DFT results

| compound | symmetry | method | mixing energy relative to AgCuCdSnSe₄ and AgCuCdSnS₄ in the I4̄ structure [meV atom⁻¹] |
|---|---|---|---|
| AgCuCdSnSe2S2 | P1 | LDA | 0.816 |